r2SCAN+rVV10 run on triclinic C5H9NO6P2S in P-1, no. 2 finished: electron effective mass at 10° from [111] = 6.6 m0, effective mass of electrons at an angle of 19° to the crystallographic a axis = 17 m0, electron effective mass at 10° from [01−1] = 49 m0
r2SCAN+U+rVV10 run on KZnVCl6 in C2/c finished: effective electron mass in the b direction = 15 m0, electron effective mass along a = 35 m0
r2SCAN+rVV10 run on monoclinic LiPb2BiTe4 in P2/m, no. 10 finished: effective electron mass in the b direction = 0.077 m0, electron effective mass at 2° from [101] = 0.15 m0, electron effective mass at 2° from [10−1] = 0.44 m0
r²SCAN run on Ag4SeS in P4mm finished: electron effective mass in the ab plane = 0.16 m0, electron effective mass along c = 0.94 m0
r2SCAN+rVV10 run on NaLiTl2Cl8 in I-4 finished: electron effective mass in the ab plane = 0.51 m0, electron effective mass along c = 0.63 m0
r2SCAN+rVV10 run on monoclinic RaSrSiS4 in P21/m, no. 11 finished: electron mass 6° off the c-axis = 0.55 m0, effective electron mass at 6° to the a* axis = 1.2 m0, effective electron mass in the b direction = 2.1 m0
r2SCAN+rVV10 run on tetragonal Cs2PtI4Br2 in I4/mmm, no. 139 finished: electron effective mass in the ab plane = 0.34 m0, electron effective mass along c = 0.74 m0
r²SCAN run on tetragonal AgMg2GaS4 in I-42m, no. 121 finished: electron effective mass in the ab plane = 0.25 m0, electron effective mass along c = 0.27 m0
r2SCAN+rVV10 run on K2TeI2Cl4 in I4/m finished: electron effective mass in the ab plane = 1.9 m0, electron effective mass along c = 0.35 m0
r2SCAN+rVV10 run on monoclinic C9H13NO4 in P21, no. 4 finished: electron effective mass along a = 3.7 m0, effective electron mass in the b direction = 7.3 m0, me* (⊥ ab) = 27 m0
r2SCAN+rVV10 run on monoclinic Rb2KBP2 in C2/c, no. 15 finished: electron effective mass at 5° from [10−1] = 0.36 m0, electron effective mass at 5° from [101] = 0.77 m0, effective electron mass in the b direction = 1.6 m0
r²SCAN run on tetragonal HgBeSe2 in P-4m2, no. 115 finished: electron effective mass in the ab plane = 0.11 m0, electron effective mass along c = 0.18 m0
r²SCAN run on Zn2Ga2O5 in R3m finished: electron effective mass in the ab plane = 0.24 m0, electron effective mass along c = 0.25 m0
r2SCAN+rVV10 run on Rb2TiP2 in Ibam finished: electron effective mass along c = 1.6 m0, electron effective mass along a = 2.2 m0, effective electron mass in the b direction = 3.4 m0
r²SCAN run on zircon-type YbAsO4 finished: electron effective mass along c = 49 m0
r2SCAN+rVV10 run on orthorhombic Ca2SiTe4 in Pnma, no. 62 finished: effective electron mass in the b direction = 0.57 m0, electron effective mass along a = 0.76 m0, electron effective mass along c = 1.9 m0
r2SCAN+rVV10 run on TlReO2F4 in P-421m finished: electron effective mass in the ab plane = 9.3 m0
r2SCAN+rVV10 run on orthorhombic OsF6 finished: electron effective mass along c = 37 m0
r2SCAN+rVV10 run on rhombohedral Fr2O in R-3m, no. 166 finished: electron effective mass in the ab plane = 0.24 m0, electron effective mass along c = 0.30 m0
r2SCAN+rVV10 run on Ti(SO4)2 in C2/m finished: electron mass 5° off the c-axis = 5.3 m0, effective electron mass at 5° to the a* axis = 25 m0, effective electron mass in the b direction = 31 m0
r2SCAN+rVV10 run on monoclinic Cs2NpBr8 in C2/m, no. 12 finished: electron effective mass at 2° from [10−1] = 3.5 m0, electron effective mass at 17° from [101] = 9.4 m0
r²SCAN run on tetragonal K4Ru2OF10 in I4/mmm, no. 139 finished: electron effective mass along c = 32 m0
r2SCAN+U run on triclinic HgCr2(P2O7)2 in P-1, no. 2 finished: electron effective mass at 4° from [110] = 0.84 m0, electron effective mass at 18° from [1−1−1] = 2.0 m0, electron effective mass at 9° from [101] = 2.9 m0
r2SCAN+rVV10 run on orthorhombic Rb2Cu2ZrTe4 in C222, no. 21 finished: electron effective mass along a = 0.43 m0, electron effective mass along c = 0.55 m0, effective electron mass in the b direction = 2.1 m0